epsilon-dititanium nitride in P4_2/mnm, tetragonal, N_i (q = 0), 24-atom simulation cell, Ti-rich chemical potentials | r2SCAN | formation energy: 2.69 eV
SiGe in P1, neutral Li interstitial, 32-atom cell, Ge-rich | PBEsol | formation energy: 0.18 eV